DFT results

NiPd6Te in Fm-3m, u: 3.5, double counting: fixed, bands: pbesol, kelvin: 600; PBEsol+DMFT at 600 K with U = 3.5 eV and a fixed double counting; magnetic-ion contribution to the states at the poorer edge of the DMFT gap (0 if there is no gap or a wide band sets it) 0.00 %
Pd15P2 in R-3; PBEsol+DMFT at 600 K with a fixed double counting; magnetic-ion contribution to the states at the poorer edge of the DMFT gap (0 if there is no gap or a wide band sets it) 0.00 %
V2Mn2C in P4/nmm, double counting: fixed, bands: pbesol, kelvin: 600; PBEsol+DMFT at 600 K with a fixed double counting; magnetic-ion contribution to the states at the poorer edge of the DMFT gap (0 if there is no gap or a wide band sets it) 0.00 %
Ni6Pd8In in Fmmm, double counting: fixed, kelvin: 600; PBEsol+DMFT at 600 K with a fixed double counting; magnetic-ion contribution to the states at the poorer edge of the DMFT gap (0 if there is no gap or a wide band sets it) 0.00 %